DFT (r2SCAN) predicts that rhombohedral CuAg4S2 (No. 166) has a distance between the nearest copper and sulfur atoms of 2.25 Å, a distance between the nearest silver and sulfur atoms of 2.61 Å and a distance between the nearest copper and silver atoms of 2.71 Å.